Calculated properties

When Hf2AlC MAX phase (P63/mmc) is calculated with r2SCAN+D3(BJ), the average DOS within approximately ±0.2 eV of the Fermi level is 0.285 states/eV per atom.
We ran r²SCAN on a neutral antimony vacancy defect (Vac_Sb) (site 1 of 2) in Pd12CuSb3 (P4/mmm) (supercell of 32 atoms) and found that its average DOS within approximately ±0.4 eV of the Fermi level is 0.735 states/eV per atom.
We ran r²SCAN on gallium incorporated on the tin sublattice (Ga_Sn) in Pt2SnSi2 (P6_3/mmc) (1 in every 8 substituted) and found that its substitutional energy is -0.26 eV.
When Cl substituting for Te in stannite Cu2HgSiTe4 (I-42m) (1 in 16) is calculated with WC (remark: doubtful: the moment doesn't fit the electron count, so bands are partly filled on this k-mesh), the computed electronic gap between occupied and empty levels is 0.000 eV.
We ran AM05 on gold incorporated on the nickel sublattice (Au_Ni) (site 1 of 2) in Ni2CuAl (I-4m2) (1 in every 16 substituted) and found that its average DOS within approximately ±0.4 eV of the Fermi level is 0.694 states/eV per atom.
We ran SevenNet-l3i5 (machine-learned potential) on the (110) facet of Sn2OFBr (Cmme) (t_film = 10.3 Å) and found that its γ_surf is 0.11 J m⁻².
We ran r²SCAN on cadmium incorporated on the indium sublattice (Cd_In) (site 1 of 3) in Ag3In2GaSe6 (C2) (1 in every 4 substituted) and found that its substitutional energy is 0.81 eV.
When the (10-10) surface of Sr2Mg6Zn3 (P-62m) (22.1 Å film) is calculated with GGA-PBEsol, the WF is 3.31 eV.
When the (110) facet of CaPtAs (Pmc2_1) (t_film = 3.9 Å) is calculated with LDA, the computed minimum vertical band gap is 0.656 eV.
When the (010) facet of Ti4CoAl3 (Cm) (t_film = 6.0 Å) is calculated with LDA, the average DOS within approximately ±0.2 eV of the Fermi level is 1.038 states/eV per atom.
We ran PET-OMat-S (machine-learned potential) on the (100) facet of TaVSi (P4/nmm) (t_film = 8.8 Å) and found that its γ_surf is 2.74 J m⁻².
When TiIn7As5Sb3 (Cm) (intermediate pair configuration) is calculated with r²SCAN, the unit-cell parameter a is 12.45 Å, the b lattice parameter is 8.830 Å, the cell length c is 18.79 Å and the minimum Ti–Ti separation is 4.754 Å.
When gallium incorporated on the zinc sublattice (Ga_Zn) in ZnInSn (F-43m) (1 in every 8 substituted) is calculated with GGA-PBEsol, the substitutional energy is 0.06 eV.
When iridium incorporated on the ruthenium sublattice (Ir_Ru) in Ca2LaRuO6 (R-3) (1 in every 4 substituted) is calculated with r²SCAN, the unit-cell parameter a is 5.924 Å, the cell length c is 13.92 Å, the ⟨d⟩ from the doped site to its 6 NNs is 1.983 Å and the ΔV/V (per-atom volumes) is 0.250 %.
We ran PET-OMAD-S (machine-learned potential) on neutral antisite aluminum on the yttrium sublattice (Al_Y) (4-fold site) in Y3Al2 (P4/mbm) (in the aluminum-rich limit, using a cell of 30 atoms) (remark: doubtful: it relaxed to a cell whose proportions differ from the given one's by over 8%) and found that its formation energy is -0.81 eV.
We ran r²SCAN on the (110) facet of NbMo (Pm-3m) (t_film = 6.8 Å) and found that its γ_surf is 2.83 J m⁻².